First-principles data

formula, space group, system, functional, remark, result, observed
Pt3AgO, No. 10, -, DFT-r2SCAN, -, net magnetization 0.0 μ_B/atom, -
YFe3Al2, No. 191, -, DFT-r2SCAN, -, bulk modulus B_0 109 GPa, -
Li7O2, I4/mmm, -, DFT-r2SCAN, -, enthalpy of formation -1.2 eV atom⁻¹, -
CsSi, No. 142, (001) slab, DFT-r2SCAN, -, E_surf 0.2 J m⁻², -
Mg3Rh2Sb4, P-3m1, -, r2SCAN+rVV10, -, enthalpy of formation -0.5 eV atom⁻¹, -
Ba3LaCuAs4, P21/c, -, DFT-r2SCAN, -, enthalpy of formation -1.2 eV atom⁻¹, -
Hf2PNS, No. 166, -, r2SCAN+rVV10, -, average volume per atom 18 Å³ per atom, -
Be4Ga2Ge3SiN10, No. 5, -, "r2SCAN, under hydrostatic pressure", -, bulk modulus under hydrostatic pressure 211 GPa, -
Al3Sn2F17, C2/c, -, DFT-r2SCAN, -, shear modulus 44 GPa; elastic modulus (E) 101 GPa, -
VO, No. 166, -, DFT-HSE06, -, mass per unit volume 5.28 g/cc, "VO (rock salt, Fm-3m): density 5.55 g/cm³ (298.15 K, highly defective lattice, about 15% below X-ray density, pyknometry)"
Ba4TiIr2O12, No. 186, -, DFT-r2SCAN, -, bulk modulus B_0 111 GPa, -
CuSn3As5, No. 15, -, r2SCAN+rVV10, -, mass per unit volume 5.47 g/cc; ΔE vs. competing phases 58 meV per atom; atomization energy per atom 3.34 eV atom⁻¹; electronic DOS g(E_F) 0.02 per eV per atom, -
TiPd3Zn2, No. 164, "double counting: fixed, bands: r2scan, kelvin: 600", r2SCAN+DMFT at 600 K with a fixed double counting, -, magnetic-ion contribution to the states at the poorer edge of the DMFT gap (0 if there is no gap or a wide band sets it) 0.00 %, -
LaSc3InN5, No. 143, -, DFT-r2SCAN, -, average volume per atom 14 Å³ per atom, -
Mg3Hf, No. 221, no spin, r2SCAN+rVV10, -, average volume per atom 21 Å³ per atom, -
Ga7B3, No. 2, -, DFT-r2SCAN, -, average volume per atom 16 Å³ per atom, -
Bi2Cu2O5, Pbcn, -, r2SCAN+rVV10, -, enthalpy of formation -1.1 eV atom⁻¹, -
Mn2HgGa, No. 123, (111) slab, DFT-r2SCAN, -, work function Φ 4.2 eV, -
SiP2N4S, P-1, -, DFT-r2SCAN, -, mass per unit volume 2.63 g/cc; ΔE vs. competing phases 35 meV per atom; atomization energy per atom 4.80 eV atom⁻¹, -
Y3CuAs2O2, No. 187, -, r2SCAN+rVV10, -, average volume per atom 18 Å³ per atom, -
NbV2Se2, No. 147, -, r2SCAN+rVV10, -, enthalpy of formation -0.3 eV atom⁻¹, -
HTB-FeF3, Cmcm, -, a test of r2SCAN+U's magnetic order (no splitting calculated), -, HSE06-calculated average altermagnetic (AM) splitting of opposite-spin bands 0.000 eV, -
Ag5AlS4, No. 4, -, r2SCAN+rVV10, -, mass per unit volume 5.93 g/cc; ΔE vs. competing phases 70 meV per atom; atomization energy per atom 3.55 eV atom⁻¹, -
Pd3Hg5Te, P-4m2, -, r2SCAN+rVV10, -, enthalpy of formation -0.2 eV atom⁻¹, -
VAu4, I4/m, (121) surface, DFT-r2SCAN, -, E_surf 1.1 J m⁻², -
BaSrCrRuO6, No. 156, -, DFT-r2SCAN, -, net magnetization 0.0 μ_B/atom, -
ZnInGaS4, No. 82, (103) slab, r2SCAN+rVV10, -, E_surf 0.8 J m⁻², -
Ni2Pd3, C2/m, -, PBEsol+DMFT at 600 K with a fixed double counting, -, magnetic-ion contribution to the states at the poorer edge of the DMFT gap (0 if there is no gap or a wide band sets it) 0.00 %, -
Ni3NbO6, C2/c, -, r2SCAN+U, the magnetic order is undecided, maximum local magnetic moment 1.68 μ_B; magnetization 0.11 T; ferromagnetic stabilization energy relative to the lowest competing magnetic order -25 meV per magnetic atom, -
NaBaAlWO6, P42/mmc, -, DFT-r2SCAN, -, enthalpy of formation -2.8 eV atom⁻¹, -
CaAgCoF6, No. 29, -, r2SCAN+U, -, average volume per atom 13 Å³ per atom, -
InOsO4, No. 13, -, DFT-HSE06, -, calculated E_g (direct) 2.22 eV, -